Calculated properties

Formula & Symmetry & Functional & Mean energy of a set of vacancies [eV] \\
\hline
ZrGe & Pnma & DFT (r2SCAN) & 2.00 \\
FeGaAl & P4/nmm, tetragonal & DFT (r2SCAN) & 1.58 \\
La4PbSb2 & I-42d & r²SCAN+rVV10 & 1.62 \\
CuAl2-type FeSn2 & - & DFT (r2SCAN) & 1.13 \\
Tc2Ge & I4/mmm, tetragonal & DFT (r2SCAN) & 1.07 \\
Y3MnNi8 & R3m, rhombohedral & DFT (r2SCAN) & 0.95 \\
YPdAu2 & Pmmn, orthorhombic & DFT (LDA) & 1.38 \\
Ho2AuIn3 & P3m1, trigonal & DFT (r2SCAN) & 1.20 \\
GdAl4 & Imma & DFT (r2SCAN) & 1.12 \\
ZrFe4Al & F-43m, cubic & DFT (r2SCAN) & 2.09 \\
Gd2MgIr2 & Immm, orthorhombic & DFT (r2SCAN) & 1.89 \\
Ni5Si & Cmmm, orthorhombic & DFT (r2SCAN) & 1.10 \\
Mn2Co3Si & P-3m1, trigonal & DFT (r2SCAN) & 1.82 \\
Sr2In3Al & P3m1 & DFT (r2SCAN) & 1.30 \\
PdGe2 & Pnnm, orthorhombic & DFT (r2SCAN) & 1.50 \\
TbMgGa3 & I-4m2 & DFT (r2SCAN) & 0.13 \\
Fe2CoAl4 & I4/mmm & DFT (r2SCAN) & 0.77 \\
VCoAl & Cmcm, orthorhombic & DFT (PBEsol) & 2.04 \\
GdAg2 & I4/mmm, tetragonal & DFT (r2SCAN) & 1.31 \\
Ti2ReRu & P4/mmm & DFT (r2SCAN) & 2.55 \\
Co2HfAl & Fm-3m, cubic & DFT (r2SCAN) & 1.76 \\
NiAl5 & I4/mcm, tetragonal & DFT (r2SCAN) & 0.78 \\
SrCa2Mg & P4mm, tetragonal & DFT (r2SCAN) & 1.03 \\
B1 NdSb & - & r²SCAN+rVV10 & 3.23 \\